Simulation summary

| Crystal | Case | Functional | Remark | Result |
|---|---|---|---|---|
| single ruthenium adatom on Co(0001) whose surface layer is a quarter Au | - | r²SCAN+rVV10 | this method missed its lab check on metal adatoms; the added element's arrangement is assumed | adsorption energy relative to the free atom (negative = bound) -5.220 eV |
| the reaction AlCl4* → AlCl3* + Cl* on Al-terminated Al3Ta(110) | - | r²SCAN+rVV10//rev-vdW-DF2 | the same calculation in rev-vdW-DF2 missed its lab check | transition-state energy relative to the adsorbed reactant 0.06 eV |
| clean (110) facet of W | tris(dimethylamino)silane adsorbed on a full inhibitor layer of (dimethylamino)trimethylsilane (bound by SiMe3(NMe2) → SiC5H14N* + ½ H2; 2.0 per nm²), less one molecule per cell,, simulation cell cross-section 1.48 nm² | r²SCAN+rVV10 | not checked against measurements | molecular adsorption energy, E(surface + molecule) − E(surface) − E(molecule) -1.41 eV |
| isolated neutral H–Y diatomic system | lowest-energy spin-unrestricted solution found | scalar-relativistic CCSD(T) | unlike r2SCAN's | number of spin-up minus spin-down electrons with the atoms 0.05 Å apart 2; number of spin-up minus spin-down electrons with the atoms 0.07 Å apart 2; number of spin-up minus spin-down electrons with the atoms 0.1 Å apart 2; number of spin-up minus spin-down electrons with the atoms 0.125 Å apart 2; number of spin-up minus spin-down electrons with the atoms 0.15 Å apart 2; number of spin-up minus spin-down electrons with the atoms 0.2 Å apart 2 |